Computed values

[MEAM (force field)] MnFe2Ni9 in Cmmm: lowest optical phonon frequency at Γ (imaginary shown as negative) = 115.0 1/cm
[HSE06] LaCaAlTiO6 in F-43m: calculated direct gap Eg,dir = 4.505 eV